1. Ta-Pd compound Ta3Pd in Cmmm, (100) slab, thickness t = 8.6 Å: PET-OMat-S (machine-learned potential) surface energy γ 2.50 J/m2
2. manganese aluminum boride MnAlB in C2/m, (010) slab, thickness t = 4.4 Å: GGA-PBEsol surface energy γ 2.67 J/m2
3. Ca-Pt-Al compound CaPtAl in Pnma, (100) slab, thickness t = 3.5 Å: r2SCAN+D3(BJ)-ATM+SOC (remark: doubtful: it includes the strain energy of another functional's geometry) surface energy γ 1.38 J/m2
4. Au-Ag-In compound AuAg2In in I-4m2, (100) slab, thickness t = 8.3 Å: MS1 (remark: doubtful: it includes the strain energy of another functional's geometry) surface energy γ 0.86 J/m2
5. Ni-Au compound NiAu2 in C2/m, (001) slab, thickness t = 13.4 Å: MACE-MPA-0 (machine-learned potential) surface energy γ 0.95 J/m2
6. Ca-Ni-Ga compound Ca2Ni2Ga3 in C2/m, (100) slab, thickness t = 4.5 Å: MACE-MPA-0 (machine-learned potential) surface energy γ 0.77 J/m2
7. scandium indium chromium fluoride ScInCrF6 in C2, (100) slab, thickness t = 5.8 Å: GGA-PBEsol surface energy γ 0.16 J/m2
8. NiCaCN(100) surface in P4/nmm, thickness t = 5.1 Å: TM (remark: doubtful: it includes the strain energy of another functional's geometry) surface energy γ 1.67 J/m2
9. Au-Cu-Zn compound AuCu2Zn in I-4m2, (100) slab, thickness t = 5.6 Å: optB88-vdW (remark: doubtful: it includes the strain energy of another functional's geometry) surface energy γ 1.35 J/m2
10. ZrS in P4/nmm, (100) surface, 16.1 Å film: HSE (remark: doubtful: it includes the strain energy of another functional's geometry) surface energy γ 1.21 J/m2
11. Zn2MgS2Se(100) surface in Imm2, thickness t = 9.7 Å: BEEF-vdW (remark: doubtful: it includes the strain energy of another functional's geometry) surface energy γ 0.46 J/m2
12. niobium gallium carbide Nb2GaC in R-3m, (11-20) slab, thickness t = 4.7 Å: PET-OMat-S (machine-learned potential) surface energy γ 2.26 J/m2